Calculated properties

GePb$_4$Te$_5$ in I4, tetragonal
functional: r2SCAN
mean electron mass: 0.29 m_e

Mg2Sc2S3Te2 in P-3m1
functional: r2SCAN+D3(BJ)
mean electron mass: 2.13 m_e

O$_3$PbZr in Amm2, orthorhombic, [100], [010] shear strain component = +1.5%
functional: PBEsol
mean electron mass: 0.34 m_e

LaLuO$_3$ in P3m1, trigonal, +1.5% axial strain along [11$\bar{2}$0] at fixed cross-section
functional: PBEsol
mean electron mass: 1.05 m_e

Sn3AsO4F3 in R3
functional: PBEsol
mean electron mass: 0.95 m_e

cubic perovskite KO$_3$Ta, +2% (110) biaxial strain, out-of-plane dimension fixed
functional: LDA
mean electron mass: 0.38 m_e
experiment: unstrained KO3Ta (perovskite, Pm-3m): electron mass = 0.8 m_e (density-of-states, Seebeck coefficient)

Si in C2/m, monoclinic, +1.2% (010) biaxial strain
functional: rSCAN
remark: doubtful: the k-points may have missed a band edge, or a crossing of bands
mean electron mass: 0.30 m_e
experiment: unstrained Si (phase not stated): electron mass = 0.19 m_e (lowest value of the anisotropic mass)

tetragonal SiS2 in I-42d, at 3 GPa
functional: HSE06
mean electron mass: 0.44 m_e

Cd$_3$Se$_2$Te$_2$Zn in R3m, rhombohedral
functional: PBEsol
remark: doubtful: the gap is so narrow that the bands may be inverted
mean electron mass: 0.04 m_e

ORb$_2$Sb$_2$Se$_3$ in P1, triclinic
functional: mTASK
remark: doubtful
mean electron mass: 1.02 m_e

AlAuSe$_2$ in R$\bar{3}$m, rhombohedral
functional: PBEsol
mean electron mass: 0.15 m_e

CKN in R3m, rhombohedral
functional: LDA
mean electron mass: 0.83 m_e

AgF$_6$Ru in R$\bar{3}$, rhombohedral, +2.4% axial strain along [0001] at fixed cross-section
functional: HSE06
remark: doubtful
mean electron mass: 4.42 m_e

I$_6$In$_2$RbY in R3, rhombohedral
functional: HSE06
remark: doubtful
mean electron mass: 1.82 m_e

CdSiN2 in I-42d, +2.4% biaxial strain in the (001) plane, other dimensions held
functional: r2SCAN
mean electron mass: 0.29 m_e

Al4B2N4AsP in Cm, on the lattice of Ga4B2N4AsP
functional: mBEEF
mean electron mass: 0.34 m_e

O$_{16}$SeSr$_2$TeV$_4$ in C2/m, monoclinic, uniaxially strained by +1% along [100]
functional: PBEsol
mean electron mass: 1.15 m_e

Mg$_2$O$_6$PbZr in R3, rhombohedral, +1% (0001) biaxial strain
functional: SCAN
mean electron mass: 0.58 m_e

C$_4$H$_{12}$I$_4$N$_2$ in P$\bar{1}$, triclinic, pressure: 3 GPa
functional: r2SCAN+D3(BJ)
remark: doubtful
mean electron mass: 1.15 m_e

AuF$_5$Pb in P$\bar{1}$, triclinic
functional: HSE06
remark: doubtful
mean electron mass: 0.84 m_e

WSnO4 in Pnna
functional: r2SCAN
mean electron mass: 2.64 m_e

Sc2CF2 in P-3m1
functional: mTASK
mean electron mass: 0.65 m_e

InGeS3 in C2/m
functional: vdW-DF-cx
mean electron mass: 0.30 m_e

CdClI in P2$_1$/m, monoclinic, +3.6% axial strain along [001] at fixed cross-section
functional: rev-vdW-DF2
mean electron mass: 0.29 m_e